Crystal & Case & Functional & Remark & Activation energy for molecular desorption from the Arrhenius equation at 250 °C [eV] & 150 °C rate constant for desorption as the intact molecule, as log10(k/s⁻¹) & 250 °C rate constant for desorption as the intact molecule, as log10(k/s⁻¹) & 350 °C rate constant for desorption as the intact molecule, as log10(k/s⁻¹) \\
\hline
amorphous SiO2 surface with an OH density of 4.1 nm⁻² & dimethylbis(methylcyclopentadienyl)hafnium adsorbed on a full inhibitor layer of acetic acid (bound by AcOH + OH* → C2H3O2* + H2O; 3.4 per nm²), 1.45 nm² cell & transition-state theory on optB88-vdW//r2SCAN+rVV10 & not checked against measurements; one patch of a glass that a learned potential made; the slab has a lower form; with estimated vibrations & 1.02 & 6.2 & 8.5 & 10.1 \\